Q: What does r2SCAN meta-GGA give for CuKS (Pnma)?
A: The formation energy is -0.88 eV atom⁻¹.

Q: What does rVV10 give for Bi2SnTe4 (R-3m)?
A: The formation energy is -0.25 eV atom⁻¹.
As measured, it has a formation enthalpy of -170.5 kJ/mol (298 K, EMF).

Q: What does DFT (PBEsol) give for AgCuSrGeS3Se (P1)?
A: The formation energy is -0.75 eV atom⁻¹.

Q: What does r2SCAN meta-GGA give for InPt5P (P4/mmm)?
A: The formation energy is -0.51 eV atom⁻¹.

Q: What does DFT-LDA give for W2NbTa3 (P4/mmm)?
A: The formation energy is -0.06 eV atom⁻¹.

Task: estimate the r2SCAN meta-GGA result for Ta2Co3Cu (R-3m) (remark: doubtful: the cells may be in different spin or electronic states, so their differences needn't come from the stated change).
Answer: formation energy 0.00 eV atom⁻¹

Task: estimate the DFT-LDA result for Sc3YAl2N6 (P-3m1).
Answer: formation energy -1.96 eV atom⁻¹

Q: What does r2SCAN meta-GGA give for Hg6SeSTe4 (C2)?
A: The formation energy is -0.19 eV atom⁻¹.